{"formula": "rhombohedral ordered Hg₀.₂Mg₀.₈Se₀.₄Te₀.₆", "sg": "R3m, no. 160", "case": "-1.6% uniaxial strain along [11-20]", "xc": "MACE-MPA-0+D3(BJ) (machine-learned potential)", "strain-induced change in total energy [meV/atom]": 0.973, "uniaxial stress σ (positive in tension) [GPa]": -0.639}
{"formula": "orthorhombic RbHg₂InTe₄", "sg": "I222, no. 23", "xc": "PBEsol", "V/N [Å3/atom]": 36.9}